{"formula": "splitting of adsorbed O2 into 2 adsorbed oxygen atoms on the ruthenium (0001) surface bearing 2.5 acetylacetonate groups per square nanometer", "case": "1.59 nm² cell, acac: acetylacetonate", "xc": "r²SCAN+rVV10//rev-vdW-DF2", "remark": "the same calculation in rev-vdW-DF2 missed its lab check on clean surfaces' barriers; an adsorbed state may be short-lived; the barrier may be far too high, as the top wasn't joined to the reactant; no saddle, as the path falls straight to the products", "barrier along the proposed path, relative to the adsorbed reactant [eV]": 0.37}
{"formula": "reaction Mo((CH3)3CN)2(N(CH3)2)2* → Mo((CH3)3CN)2(N(CH3)2)* + N(CH3)2* on Mo(110) precovered with 1.1 (CH3)3CN per nm²", "case": "slab cell with a surface area of 1.75 nm²", "xc": "RPBE//rev-vdW-DF2", "remark": "an adsorbed state may be short-lived; the barrier may be far too high, as the top wasn't joined to the reactant; no saddle, as the path falls straight to the products; the reactant is unbound in this method, so this means little", "barrier along the proposed path, relative to the adsorbed reactant [eV]": 0.18}
{"formula": "surface reaction Rh(CH2CHCH2)3(a) → Rh(CH2CHCH2)2(a) + CH2CHCH2(a) on Si-terminated MnP-structured RhSi(011) (axes b < a < c)", "xc": "RPBE//rev-vdW-DF2", "remark": "no saddle, and the path may rise further", "barrier along the proposed path, relative to the adsorbed reactant [eV]": 0.19, "peak energy of the proposed reaction pathway with respect to the gaseous reactant [eV]": 0.00}
{"formula": "the reaction W(CH2)(CH3)5* → W(CH3)5* + CH2* on Si-terminated tetragonal WSi2(112)", "xc": "r²SCAN+rVV10//rev-vdW-DF2", "remark": "the same calculation in rev-vdW-DF2 missed its lab check; the surface itself rearranges; the barrier may be far too high, as the path may not begin at the reactant's lowest pose; no saddle, as the path falls straight to the products", "barrier along the proposed path, relative to the adsorbed reactant [eV]": 0.16}
{"formula": "hfac ligand loss from Ir(hfac)(CO)* to give Ir(CO)* and hfac* on Ir(211)", "case": "hfac: hexafluoroacetylacetonate", "xc": "r²SCAN+rVV10//rev-vdW-DF2", "remark": "the same calculation in rev-vdW-DF2 missed its lab check; no saddle was found on the path", "barrier along the proposed path, relative to the adsorbed reactant [eV]": 0.28}
{"formula": "AlH(CH3)2Cl_ads → Al(CH3)2Cl_ads + H_ads on aluminum-terminated Al3Ti(110)", "xc": "rev-vdW-DF2", "remark": "this method missed its lab check; no saddle was found on the path; the top lies below the separated reactants or products", "barrier along the proposed path, relative to the adsorbed reactant [eV]": 0.05}
{"formula": "reaction Mo(N(CH3)2)2* → Mo(N(CH3)2)* + N(CH3)2* on Si-terminated tetragonal MoSi2(112)", "xc": "RPBE//rev-vdW-DF2", "remark": "no saddle was found on the path", "barrier along the proposed path, relative to the adsorbed reactant [eV]": 0.99}
{"formula": "reaction Ti(CH3CH(CH3)O)3(NH2)* → Ti(CH3CH(CH3)OH)(CH3CH(CH3)O)2(NH)* on N/Ti-terminated TiN(100)", "xc": "optB88-vdW//rev-vdW-DF2", "remark": "the same calculation in rev-vdW-DF2 missed its lab check; no saddle, and the path may rise further", "barrier along the proposed path, relative to the adsorbed reactant [eV]": 1.69}
{"formula": "the reaction AlH(CH3)2Cl* → AlH(CH3)Cl* + CH3* on Al/Ir-terminated IrAl(110)", "xc": "r²SCAN+rVV10//rev-vdW-DF2", "remark": "the same calculation in rev-vdW-DF2 missed its lab check; a bond is so stretched that an adsorbate may be little more than its pieces; the barrier may be far too high, as the path may not begin at the reactant's lowest pose; no saddle, as the path falls straight to the products", "barrier along the proposed path, relative to the adsorbed reactant [eV]": 0.15}
{"formula": "decomposition of adsorbed Al(Me-amd)Cl to adsorbed AlCl and adsorbed Me-amd on NiAl(110) terminated by both Al and Ni", "case": "Me-amd: N,N'-dimethylacetamidinate", "xc": "optB88-vdW//rev-vdW-DF2", "remark": "the same calculation in rev-vdW-DF2 missed its lab check; no saddle was found on the path", "barrier along the proposed path, relative to the adsorbed reactant [eV]": 0.56}
{"formula": "SiFI3* → SiFI2* + I* step on the Si-terminated IrSi(011) slab (axes b < a < c)", "xc": "rev-vdW-DF2", "remark": "this method missed its lab check; no saddle, as the path falls straight to the products; the top lies below the separated reactants or products", "barrier along the proposed path, relative to the adsorbed reactant [eV]": -0.06, "peak energy of the proposed reaction pathway with respect to the gaseous reactant [eV]": -0.88}
{"formula": "the reaction Ta(N(CH3)2)4N* → Ta(N(CH3)2)3N* + N(CH3)2* on N-terminated ε-TaN(10-11)", "xc": "RPBE//rev-vdW-DF2", "remark": "no saddle, as the path falls straight to the products; the top lies below the separated reactants or products", "barrier along the proposed path, relative to the adsorbed reactant [eV]": -0.25}